DFT results

interstitial H in amorphous In-Si-Zn oxide (In:Si:Zn = 3:1:2), 145-atom sample no. 5 | HSE06 (relaxed in HSE06) (remark: a learned potential made the glass; the activation energy is too high, to judge by measurements on In-Ga-Zn oxides; the highest saddle's energy is only estimated) | long-range migration barrier from the deepest site (charge +1): 1.29 eV